Simulation summary

At the DFT-r2SCAN level, the 11 non-hydroxyl O atoms (those within 4 Å of the defect) at interstitial H (charge -1; as a hydroxyl; nearest metals Zn at 2.6 Å, In at 2.7 Å, In at 2.7 Å, Ga at 3.0 Å and Ga at 3.3 Å) in InGaZnO4 (amorphous, low density, 5.24 g/cm³) (remark: not checked against measurements; a learned potential made the glass; metals trap two of the electrons, and in HSE06 such forms are almost never as stable as charge +1; includes a lasting rearrangement of the glass; without the cell's charged background, about 0.2 eV higher per unit of positive charge) shows a mean O 1s ΔBE (initial state, same atoms, defective minus defect-free) of -0.06 eV.